Computed values

hybrid DFT (HSE06) run on monoclinic Ga7P6As in Cm, No. 8 finished: theoretical maximum gap around the Fermi energy = 2.208 eV, theoretical highest occupied to lowest unoccupied eigenvalue gap = 2.208 eV
r2SCAN+D3(BJ)-ATM run on orthorhombic ScAgSnS4 in Imma, No. 74, Al on the Sn site (Al_Sn), substitution level 1/4 finished: theoretical maximum gap around the Fermi energy = 0.546 eV, theoretical highest occupied to lowest unoccupied eigenvalue gap = 0.000 eV
hybrid DFT (HSE06) run on monoclinic Cs2U2O7 in C2/m, No. 12, neutral interstitial O (O_i), supercell of 33 atoms finished: theoretical maximum gap around the Fermi energy = 3.199 eV, theoretical highest occupied to lowest unoccupied eigenvalue gap = 3.199 eV
hybrid DFT (HSE06) run on monoclinic CsCuBi2S4 in P2_1/m, No. 11, Te on the S site (Te_S) (next to 4 Bi), substitution level 1/16 (remark: doubtful: the cells may differ in a second way, such as a distortion that only some of them made, so their differences needn't come from the stated change) finished: theoretical maximum gap around the Fermi energy = 1.205 eV, theoretical highest occupied to lowest unoccupied eigenvalue gap = 1.205 eV